| crystal | space group | case | method | remark | result |
|---|---|---|---|---|---|
| added rhodium atom in amorphous SiO2 of normal density made by bond switching | - | charge state 0, ground-state site in each structural model, averaged over models | r2SCAN meta-GGA | not checked against measurements; the glass is a bond-switching model | solution energy (against bulk Rh) 3.73 eV; solution energy (against a free Rh atom) -1.68 eV |
| WN (tungsten mononitride) | Pm-3m | Os atom occupying a W lattice site (OsW) | r2SCAN meta-GGA | not checked against measurements | solution energy (against bulk Os and bulk W) 1.70 eV |
| RhAl (rhodium aluminide) | Pm-3m | Os atom occupying an Al lattice site (OsAl), rich limits from the elemental reference phases or the onset of spontaneous vacancy formation, neglecting secondary compound phases | r2SCAN meta-GGA | not checked against measurements | solution energy (Rh-rich, Os from bulk Os) 2.46 eV; solution energy (Al-rich, Os from bulk Os) 4.25 eV |
| RuSi (ruthenium monosilicide) | Pm-3m | Cr atom occupying a Si lattice site (CrSi) | r2SCAN meta-GGA | not checked against measurements | solution energy (against bulk Cr and bulk Si) 0.56 eV |
| AlTa2C | P63/mmc | Sb in an interstitial position (Sb(i)) | optB86b-vdW on r²SCAN geometries | not checked against measurements; it pushes an atom of Al off its site | solution energy (against bulk Sb) 3.03 eV |
| an extra Ni atom in amorphous Ta3N5 | - | charge +3, Fermi level at mid-gap, mean over cells' lowest sites | r²SCAN+rVV10 on r²SCAN geometries | not checked against measurements; a learned potential made the glass | solution energy (against bulk Ni) -0.43 eV; solution energy (against a free Ni atom) -5.28 eV |
| single interstitial Ir atom in a-W50Si20N30 | - | optimized from starting points in the largest free-volume pockets, avg. over sites | RPBE on r²SCAN geometries | not checked against measurements; a learned potential made the glass | solution energy (against bulk Ir) 0.43 eV |
| CoSi2 (cobalt disilicide) | Fm-3m | Pd atom occupying a Si lattice site (PdSi), rich limits from the elemental reference phases or the onset of spontaneous vacancy formation, neglecting secondary compound phases | r2SCAN meta-GGA | not checked against measurements | solution energy (Co-rich, Pd from bulk Pd) 0.74 eV; solution energy (Si-rich, Pd from bulk Pd) 1.35 eV |
| Mo2C (dimolybdenum carbide) | Pbcn | Re atom occupying a Mo lattice site (ReMo), rich limits from the elemental reference phases or the onset of spontaneous vacancy formation, neglecting secondary compound phases | PBEsol on r²SCAN geometries | not checked against measurements | solution energy (Mo-rich, Re from bulk Re) 0.55 eV; solution energy (C-rich, Re from bulk Re) 0.24 eV |
| ZrSi2 | Cmcm | Cr on Zr's site | r2SCAN meta-GGA | not checked against measurements; may not be converged with the cell's size | solution energy (against bulk Cr and bulk Zr) 2.90 eV |
| RuAl (ruthenium aluminide) | Pm-3m | Cr atom occupying an Al lattice site (CrAl), rich limits from the elemental reference phases or the onset of spontaneous vacancy formation, neglecting secondary compound phases | PBEsol on r²SCAN geometries | not checked against measurements | solution energy (Ru-rich, Cr from bulk Cr) -0.04 eV; solution energy (Al-rich, Cr from bulk Cr) 1.22 eV |
| an extra Ti atom in amorphous Ta40W35Si25 | - | relaxed from the largest voids, mean over sites | RPBE on r²SCAN geometries | not checked against measurements; a learned potential made the glass; the glass settled further at some sites | solution energy (against bulk Ti) 0.71 eV |
| Al3Ru2 | I4/mmm | Rh atom occupying an Al lattice site (RhAl), energetically preferred site among the inequivalent ones | optB86b-vdW on r²SCAN geometries | not checked against measurements | solution energy (against bulk Rh and bulk Al) 1.72 eV |
| TiAl3 (titanium trialuminide) | I4/mmm | P in an interstitial position (P(i)), minimum-energy P site, neighbors: 5 Al and 4 Ti, Al dislodged from host lattice sites, PH3 precursor giving off H2 | RPBE on rescaled r²SCAN geometries | not checked against measurements | solution energy (without zero-point energy) 1.64 eV; solution energy (with zero-point energy from r2SCAN) 1.47 eV |
| PtAl2 (platinum dialuminide) | Fm-3m | In atom occupying an Al lattice site (InAl) | PBEsol on r²SCAN geometries | not checked against measurements | solution energy (against bulk In and bulk Al) 0.89 eV |
| HfN | Fm-3m | interstitial C, most stable site, C taken from diamond | RPBE on rescaled r²SCAN geometries | not checked against measurements | solution energy (without zero-point energy) 3.87 eV |
| TiN (titanium nitride) | Fm-3m | Sb in an interstitial position (Sb(i)) | optB86b-vdW on r²SCAN geometries | not checked against measurements; it pushes an atom of N off its site | solution energy (against bulk Sb) 14.14 eV |
| ZrN | Fm-3m | V on Zr's site, rich limits set by the pure elements or spontaneous vacancies, ignoring other compounds | r2SCAN meta-GGA | not checked against measurements | solution energy (Zr-rich, V from bulk V) 1.15 eV; solution energy (N-rich, V from bulk V) -1.07 eV |
| NbN (niobium nitride) | P-6m2 | Ga atom occupying a N lattice site (GaN), rich limits from the elemental reference phases or the onset of spontaneous vacancy formation, neglecting secondary compound phases | optB86b-vdW on r²SCAN geometries | not checked against measurements | solution energy (Nb-rich, Ga from bulk Ga) 5.04 eV; solution energy (N-rich, Ga from bulk Ga) 7.71 eV |
| NbSi2 (niobium disilicide) | P6222 | Ga atom occupying a Nb lattice site (GaNb), rich limits from the elemental reference phases or the onset of spontaneous vacancy formation, neglecting secondary compound phases | RPBE on r²SCAN geometries | not checked against measurements | solution energy (Nb-rich, Ga from bulk Ga) 4.08 eV; solution energy (Si-rich, Ga from bulk Ga) 2.51 eV |
| V2N (divanadium nitride) | P-31m | Mn atom occupying a N lattice site (Mn(N)), energetically preferred site among the inequivalent ones | optB86b-vdW on r²SCAN geometries | not checked against measurements | solution energy (against bulk Mn and N2) 5.77 eV |
| Re (rhenium) | P63/mmc | O in an interstitial position (O(i)), lowest-energy site, O coordinated by 4 Re, relative to gas-phase O2 | r2SCAN meta-GGA | this method missed its lab check on heats of solution | solution energy (without zero-point energy) 0.02 eV; solution energy (with zero-point energy) 0.10 eV |
| single interstitial Zn atom in a-HfO2 | - | charge state 0, ground-state site in each structural model, averaged over models | r²SCAN+rVV10 on r²SCAN geometries | not checked against measurements; a learned potential made the glass; charge or spin leaves the guest in some cells; the glass settled further in some cells | solution energy (against bulk Zn) 1.61 eV; solution energy (against a free Zn atom) -0.08 eV |
| GeS2 in the amorphous state | - | one Ne atom, lowest-energy site in one cell, centered 3.36 Å from the nearest atom of the pristine glass, shortest contact Ne–Ge 3.40 Å | rev-vdW-DF2 on r²SCAN+rVV10 geometries | not checked against measurements; a learned potential made the glass | solution energy (from the free gas, negative if bound) -0.09 eV |
| atomic Y incorporated interstitially in silicon-rich a-SiN:H ([H] = 13 at.%) | - | +1 charge state, Fermi level at the middle of the gap, averaged over supercells using the most stable site in each | r²SCAN+rVV10 on r²SCAN geometries | not checked against measurements; the glass is a bond-switching model | solution energy (against bulk Y) -1.54 eV; solution energy (against a free Y atom) -5.88 eV |
| Nb4N3 | I4/mmm | vanadium atom occupying a Nb lattice site, energetically preferred site among the inequivalent ones | PBEsol on r²SCAN geometries | not checked against measurements | solution energy (against bulk V and bulk Nb) 0.31 eV |
| Al3Ni2 | P-3m1 | N at a vacancy trap on the Ni sublattice, N coordination: 4 Al, incl. E_f(V_Ni) vs. elemental Ni, N source: N2 gas | r2SCAN meta-GGA | not checked against measurements | solution energy (without zero-point energy) 1.56 eV; solution energy (with zero-point energy) 1.57 eV |
| HfC | Fm-3m | Al on C's site, rich limits set by the pure elements or spontaneous vacancies, ignoring other compounds | RPBE on r²SCAN geometries | not checked against measurements | solution energy (Hf-rich, Al from bulk Al) 3.71 eV; solution energy (C-rich, Al from bulk Al) 4.83 eV |
| NbC (niobium carbide) | Fm-3m | Sn atom occupying a C lattice site (SnC), rich limits from the elemental reference phases or the onset of spontaneous vacancy formation, neglecting secondary compound phases | optB86b-vdW on r²SCAN geometries | not checked against measurements | solution energy (Nb-rich, Sn from bulk Sn) 6.97 eV; solution energy (C-rich, Sn from bulk Sn) 7.10 eV |
| TaN | P-62m | Ir on N's site, rich limits set by the pure elements or spontaneous vacancies, ignoring other compounds | r2SCAN meta-GGA | not checked against measurements; may not be converged with the cell's size | solution energy (Ta-rich, Ir from bulk Ir) 5.53 eV; solution energy (N-rich, Ir from bulk Ir) 8.23 eV |
| interstitial Co atom in organosilicate glass (SiCOH) with 25% CH2 bridges | - | +1 charge state, Fermi level at the middle of the gap, averaged over supercells using the most stable site in each | PBEsol on r²SCAN geometries | not checked against measurements; the glass is a bond-switching model | solution energy (against bulk Co) 3.92 eV; solution energy (against a free Co atom) -1.90 eV |
| Ni2Si | Pnma | Sc on Ni's site, the lowest of the inequivalent sites, rich limits set by the pure elements or spontaneous vacancies, ignoring other compounds | optB86b-vdW on r²SCAN geometries | not checked against measurements | solution energy (Ni-rich, Sc from bulk Sc) 0.33 eV; solution energy (Si-rich, Sc from bulk Sc) -0.47 eV |